Simulation summary

With rev-vdW-DF2, we obtain for MgZnSc4O8 (F-43m) (+2.4% uniaxial strain along [001], other dimensions held) a directionally averaged hole effective mass (harmonic mean) of 1.069 m₀.
Calculations on ordered In0.375Ga0.625Se0.75S0.25 (P3m1, No. 156) with r²SCAN+D3(BJ) yield a directionally averaged hole effective mass (harmonic mean) of 0.352 m₀.
Calculations on LuAlHfO5 (Amm2, No. 38) with mBJ yield a directionally averaged hole effective mass (harmonic mean) of 2.872 m₀.
Calculations on GeZnO2 (Pmc2_1, No. 26) with DFT-PBEsol yield a directionally averaged hole effective mass (harmonic mean) of 1.027 m₀.
Calculations on ordered Hf0.5Ti0.5O2 (P-4m2, No. 115) (at 12 GPa) with DFT (LDA) yield a directionally averaged hole effective mass (harmonic mean) of 1.288 m₀.
Calculations on SrTaSbO6 (F-43m, No. 216) (on the lattice of CaTaSbO6) with DFT-PBE (remark: doubtful) yield a directionally averaged hole effective mass (harmonic mean) of 1.526 m₀.
With DFT-r2SCAN, we obtain for YSc3AlN5 (Cm, No. 8) a directionally averaged hole effective mass (harmonic mean) of 0.428 m₀.
Calculations on ordered Mg0.5Cd0.25Zn0.25S (Pm, No. 6) (+1.5% biaxial strain in the (010) plane) with DFT-PBEsol yield a directionally averaged hole effective mass (harmonic mean) of 0.445 m₀, an energy difference ΔE with respect to the unstrained lattice of 2.986 meV per atom and a mean in-plane stress σ_∥ (positive = tensile) of 1.544 GPa.
With DFT-PBEsol, we obtain for GaNbC2 (P6_3mc, No. 186) (remark: doubtful: the gap is so narrow that the bands may be inverted) a directionally averaged hole effective mass (harmonic mean) of 0.704 m₀.
Calculations on ordered ZnSe0.4Te0.6 (R3m, No. 160) with DFT-r2SCAN yield a directionally averaged hole effective mass (harmonic mean) of 0.257 m₀.
Calculations on ScPb2BiO6 (Fm-3m, No. 225) (on the lattice of ScPb2TaO6) with DFT (LDA) yield a directionally averaged hole effective mass (harmonic mean) of 0.541 m₀.
With DFT-PBEsol, we obtain for Ce2SnO6 (P-3m1) (remark: doubtful) a directionally averaged hole effective mass (harmonic mean) of 1.947 m₀.
With DFT-PBE, we obtain for Bi2Al4O9 (Pbam, No. 55) (-1% biaxial strain in the (001) plane) a directionally averaged hole effective mass (harmonic mean) of 2.074 m₀, an energy difference ΔE with respect to the unstrained lattice of 1.747 meV per atom and a mean in-plane stress σ_∥ (positive = tensile) of -2.296 GPa.
Calculations on ZrHf2SiO8 (P2) with DFT-PBE yield a directionally averaged hole effective mass (harmonic mean) of 2.192 m₀.
With DFT-PBEsol, we obtain for cubic perovskite CaTiO3 (remark: doubtful) a directionally averaged hole effective mass (harmonic mean) of 1.116 m₀.
Calculations on InBN2 (Pmmn, No. 59) with DFT (LDA) yield a directionally averaged hole effective mass (harmonic mean) of 0.313 m₀.
Calculations on theta-Al2O3 (C2/m) (at 2.5 GPa) with DFT-PBEsol (remark: doubtful) yield a directionally averaged hole effective mass (harmonic mean) of 3.840 m₀.
With DFT (LDA), we obtain for orthorhombic SiSe2 (+3% biaxial strain in the (100) plane) (remark: doubtful: it relaxed to a cell whose proportions differ from the given one's by over 8%) a directionally averaged hole effective mass (harmonic mean) of 1.012 m₀, an energy difference ΔE with respect to the unstrained lattice of 10.09 meV per atom and a mean in-plane stress σ_∥ (positive = tensile) of 2.026 GPa.
With DFT-PBEsol, we obtain for Lu2YSc3O9 (P3m1) (-1.5% biaxial strain in the (0001) plane) a directionally averaged hole effective mass (harmonic mean) of 0.920 m₀, an energy difference ΔE with respect to the unstrained lattice of 5.396 meV per atom and a mean in-plane stress σ_∥ (positive = tensile) of -4.710 GPa.
Calculations on YbMg2SbBi (P3m1) (-2.25% uniaxial strain along [0001], other dimensions held) with SCAN (remark: 4f levels left out) yield a directionally averaged hole effective mass (harmonic mean) of 0.195 m₀, an energy difference ΔE with respect to the unstrained lattice of 3.171 meV per atom and a uniaxial stress (tension positive) of -1.687 GPa.
With DFT-PBEsol, we obtain for ordered Cs0.5Li0.5TaO3 (R3m, No. 160) a directionally averaged hole effective mass (harmonic mean) of 1.592 m₀.
With DFT-PBE, we obtain for HfWO5 (I4mm, No. 107) (remark: doubtful) a directionally averaged hole effective mass (harmonic mean) of 1.553 m₀.
Calculations on AgMgHBr2 (Pmmm, No. 47) with DFT-PBEsol yield a directionally averaged hole effective mass (harmonic mean) of 0.891 m₀.
With DFT (LDA), we obtain for BaSrOSe (P4/mmm) (on the lattice of BaSrOS) a directionally averaged hole effective mass (harmonic mean) of 0.991 m₀.
Calculations on In2Al3P2As3 (R3m) with PBEsol+D3 yield a directionally averaged hole effective mass (harmonic mean) of 0.226 m₀.
With mBJ, we obtain for Ba3Sn2 (P4_32_12, No. 96) (-1.5% uniaxial strain along [001], other dimensions held) a directionally averaged hole effective mass (harmonic mean) of 0.878 m₀.
With DFT-PBEsol, we obtain for ordered Cd0.2Zn0.8S (R3m, No. 160) a directionally averaged hole effective mass (harmonic mean) of 0.509 m₀.
With DFT-r2SCAN, we obtain for double perovskite LiSr2ReO6 (Fm-3m, No. 225) (+2% uniaxial strain along [111]) (remark: doubtful) a directionally averaged hole effective mass (harmonic mean) of 1.646 m₀.
With DFT-PBE, we obtain for Hf2GeO6 (P-3m1) a directionally averaged hole effective mass (harmonic mean) of 1.021 m₀.
With DFT-PBEsol, we obtain for InAlO3 (R-3, No. 148) a directionally averaged hole effective mass (harmonic mean) of 2.026 m₀, a G_VRH of 91.17 GPa, a modulus of elasticity (Hill average) of 237.2 GPa, an elastic stiffness constant C11 of 352.4 GPa and an elastic stiffness constant C12 of 152.3 GPa.
With rev-vdW-DF2, we obtain for Ge2NF (Pmn21) a directionally averaged hole effective mass (harmonic mean) of 0.729 m₀.
Calculations on InAlP2 (Cm) with DFT-PBEsol yield a directionally averaged hole effective mass (harmonic mean) of 0.271 m₀.